First-principles data

Calculations on triclinic Cu₄Mo₅O₁₇ (space group P1̄, no. 2) with DFT-HSE06 yield a calculated lowest direct bandgap of 1.99 eV, a crystallographic density D_x of 5.16 g/cc and an energy relative to the most stable decomposition products of 35 meV atom⁻¹.
With r2SCAN, for the best-conducting or the mean polarisation, we obtain for tetragonal Fe₃Co (space group P4/mmm, no. 123) (remark: above a zero of ε1 at 2.10 eV that is too damped to count) a ħω_p of the lowest plasmon (most conductive polarisation or polarisation average) of 7.06 eV.
Calculations on cubic Th (space group Fm3̄m, no. 225) with DFT-r2SCAN yield an E_form of 0.00 eV/atom.
Calculations on rhombohedral SrHf(BO₃)₂ (space group R3̄, no. 148) with PBE0 (remark: without LO-TO splitting) yield an ω_max(Γ) of 1272 1/cm.
Calculations on a (112)-oriented tetragonal BaPtGaSn₂ surface (space group I4mm, no. 107) with DFT-r2SCAN yield a surface formation energy of 0.71 J m⁻².
With Boltzmann equation in r2SCAN, we obtain for SrFe2OS2 (space group Pmmn) (remark: without scattering by spins) a r2SCAN Boltzmann-transport lattice thermal conductivity anisotropy (highest/lowest direction) at 300 K of 1.45, a lattice contribution to the thermal conductivity along the least conducting axis at 300 K, calculated by solving the BTE with the r²SCAN functional of 3.79 W/mK and an orientationally averaged κ_lat at 300 K from r2SCAN of 4.38 W/mK.
Calculations on SrMgAg2 (space group P63/mmc) with DFT-r2SCAN yield a crystallographic density D_x of 5.21 g/cc, an energy relative to the most stable decomposition products of 17 meV atom⁻¹, an E_coh of 2.54 eV/atom and a D(E_F) of 0.45 per eV per atom.
Calculations on monoclinic BaGeS₃ (space group P2₁/c, no. 14) with Meep, on r2SCAN with the gap of HSE06 yield a WGP ER (λ = 193 nm) of 36.4 dB and a wire grid polarizer transmission (193 nm) of 20 %.
With DFT-r2SCAN, we obtain for a (011̄2)-oriented rhombohedral ThZr₂Co₉ surface (space group R3̄m, no. 166) a workfunction of 4.09 eV.
With DFT-HSE06, we obtain for monoclinic TiSe₃ (space group P2₁/m, no. 11) a calculated lowest direct bandgap of 0.71 eV.
Calculations on the (01-1) surface of Ti4Ir3 (space group P-1) with DFT-r2SCAN (remark: perhaps lowered by a distortion) yield a surface formation energy of 2.09 J m⁻².
With DFT-r2SCAN, we obtain for rhombohedral Hf₃Ti₂Al₃ (space group R3̄m, no. 166) a crystallographic density D_x of 8.09 g/cc, an energy relative to the most stable decomposition products of 105 meV atom⁻¹, an E_coh of 5.20 eV/atom and a D(E_F) of 0.71 per eV per atom.